First-principles data

GeSi11 in Cm, #8, -2.4% (001) biaxial strain, out-of-plane dimension fixed / GFN1-xTB (tight binding) / energy relative to the unstrained cell 16.74 meV/atom / mean in-plane stress, positive in tension -5.372 GPa